Formula  System  Theory  Minimum Mg-Cu distance [Å]  Magnesium solute charge by Bader partitioning [e]  Normal expansion relative to the clean grain boundary [Å]
Mg solute at the Σ13(431)[-111] symmetric tilt grain boundary of fcc Cu  solute in place of Cu, solute density per area 3.07 nm⁻²  r2SCAN  2.60  1.59  0.13